compound	symmetry	method	computed width of the largest electronic gap close to E_F [eV]	computed E_gap (HOMO-LUMO) [eV]
Al1 C1 O1 Y1	R-3m	optB88-vdW	0.620	0.620